With r2SCAN, we obtain for LaCoOs3B4 (lanthanum cobalt osmium boride) in P2 a volume of 12.4 Å³/atom.
With r²SCAN+U+rVV10, we obtain for KVMoCl6 (potassium vanadium molybdenum chloride) in P1 a volume of 27.6 Å³/atom.